Calculated properties

* monoclinic HfO2 [P21/c], F on O's site next to Ti on Hf's site, charge -1, spin 1, on the O site with 3 Hf at a mean 2.08 Å, about C1 symmetry: r²SCAN on HSE06 geometries spin population summed over all F atoms 0.04 electrons, spin population summed over all Hf atoms 0.14 electrons, spin population summed over all O atoms 0.25 electrons, spin population summed over all Ti atoms 1.57 electrons